BaSr2Zr3O9 (space group P4/mmm) by GGA-PBEsol (remark: doubtful) -> hole effective mass mh* harmonically averaged over directions 1.463 m_e
Na6SiWO8 (space group P2), +1% biaxial strain in the (100) plane by r²SCAN (remark: doubtful) -> hole effective mass mh* harmonically averaged over directions 3.211 m_e
Cd4ZnHgTe6 (space group No. 6), uniaxial strain ε = +1.5% along [010] by r2SCAN+D3(BJ) -> hole effective mass mh* harmonically averaged over directions 0.188 m_e
Cu2InAlO4 (space group No. 12), uniaxial strain ε = -1.6% along [010] by DFT-LDA (remark: doubtful) -> hole effective mass mh* harmonically averaged over directions 2.034 m_e
ZrHfO4 (space group No. 123) by DFT-LDA (remark: doubtful) -> hole effective mass mh* harmonically averaged over directions 0.701 m_e
Ba2ZrTiO6 (space group P4/mmm), +2.25% shear strain between [001] and [100] by GGA-PBE -> hole effective mass mh* harmonically averaged over directions 1.216 m_e
CaB2PtO6 (space group R-3), +1% biaxial strain in the (10-10) plane by PW91 (remark: doubtful) -> hole effective mass mh* harmonically averaged over directions 2.334 m_e
chalcopyrite NaPN2, biaxial ε∥ = -1.6%, (001) plane by GGA-PBE (remark: doubtful) -> hole effective mass mh* harmonically averaged over directions 1.855 m_e
Sn2HfTiO6 (space group No. 107) by RPBE -> hole effective mass mh* harmonically averaged over directions 0.481 m_e
Hf2ZrGeO8 (space group No. 38) by GGA-PBE (remark: doubtful) -> hole effective mass mh* harmonically averaged over directions 1.636 m_e
B4SbAs2P (space group No. 111) by GGA-PBE -> hole effective mass mh* harmonically averaged over directions 0.245 m_e, polycrystalline shear modulus in the Voigt-Reuss-Hill approximation 116.4 GPa, polycrystalline Young's modulus (Hill) 267.5 GPa, elastic constant C11 252.7 GPa, elastic constant C12 64.05 GPa
cubic BTO (space group No. 221), uniaxial strain ε = +0.5% along [110] by r²SCAN (remark: doubtful) -> hole effective mass mh* harmonically averaged over directions 1.119 m_e
PbSnI4 (space group No. 166) by rev-vdW-DF2 -> hole effective mass mh* harmonically averaged over directions 0.849 m_e, polycrystalline shear modulus in the Voigt-Reuss-Hill approximation 6.96 GPa, polycrystalline Young's modulus (Hill) 17.90 GPa, elastic constant C11 25.85 GPa, elastic constant C12 9.64 GPa
Li2CdSiO4 (space group No. 12) by GGA-PBEsol -> hole effective mass mh* harmonically averaged over directions 1.276 m_e
vacancy-ordered double perovskite cesium chloroplatinate, biaxial ε∥ = -1.5%, (001) plane by GLLB-SC -> hole effective mass mh* harmonically averaged over directions 4.039 m_e
Cd3ZnSe4 (space group No. 6), uniaxial strain ε = +0.8% along [100] by r²SCAN -> hole effective mass mh* harmonically averaged over directions 0.294 m_e, energy difference ΔE with respect to the unstrained lattice 0.321 meV per atom, applied uniaxial stress (σ > 0 for tension) 0.560 GPa
monoclinic strontium carbide, uniaxial [001] strain of -3%, laterally clamped by GGA-PBE -> hole effective mass mh* harmonically averaged over directions 3.029 m_e, energy difference ΔE with respect to the unstrained lattice 3.245 meV per atom, applied uniaxial stress (σ > 0 for tension) -1.716 GPa
alpha-HAlO2 by GGA-PBE -> hole effective mass mh* harmonically averaged over directions 2.154 m_e
GaAlAs2 (space group Cm), +2% biaxial strain in the (001) plane, other dimensions held by r²SCAN -> hole effective mass mh* harmonically averaged over directions 0.211 m_e, energy difference ΔE with respect to the unstrained lattice 9.384 meV per atom, avg. in-plane stress (+ = tension) 3.236 GPa
Hf2ZrS2Se4, 2D form, in-plane uniaxial ε = +2.25%, ⊥ shortest lattice translation by r²SCAN -> hole effective mass mh* harmonically averaged over directions 0.226 m_e, energy difference ΔE with respect to the unstrained lattice 4.559 meV per atom, 2D uniaxial stress σ (positive in tension) 1.573 N/m
SnSSe, 2D form, uniaxial strain of -2.4% parallel to the shortest primitive vector by GLLB-SC -> hole effective mass mh* harmonically averaged over directions 0.369 m_e
GeSiO4 (space group Imm2), at 7.5 GPa by r²SCAN (remark: doubtful) -> hole effective mass mh* harmonically averaged over directions 1.962 m_e
Sn2ZnO3 (space group No. 12) by r²SCAN -> hole effective mass mh* harmonically averaged over directions 0.822 m_e
Al8P7As (space group No. 146), same cell size and shape as Ga8P7As by GGA-PBEsol -> hole effective mass mh* harmonically averaged over directions 0.301 m_e